Calculated properties

At the PBE level, the HfNb3N4(1 0 0) surface (space group No. 44) (d_slab = 7.5 Å) shows an average nearest-neighbor distance ⟨dNN⟩ of 2.113 Å, a geometric slab thickness excluding atomic radii of 6.052 Å and a shortest nearest-neighbor distance of 2.007 Å.